Computed values

| Crystal | Space group | Case | Functional | Remark | Result |
|---|---|---|---|---|---|
| ordered Ga0.5Al1.5O3 | R-3, No. 148 | Mg incorporated on the Al sublattice, 6c site (0, 0, 0.43) | HSE06 | further charges may be stable | acceptor ionization energy (0/−) 0.81 eV; Ec − ε(0/−) 6.08 eV |
| Ba2ErCu4O8 | Cmmm | (110) surface, ending in CuO over O | r2SCAN | - | surface energy γ 1.1 J/m² |
| Be2Te7Cl6 | Pnnm, No. 58 | O incorporated on the Cl sublattice, Wyckoff position 8h (0.14, 0.15, 0.15), chemical potentials set by the host's decomposition phases | r2SCAN+rVV10 with HSE06 band edges | - | defect formation enthalpy with the Fermi energy at midgap 1.87 eV |
| KHg2RuBr8 | P-1 | - | r2SCAN+rVV10 | - | magnetization M 0.1 μB/atom |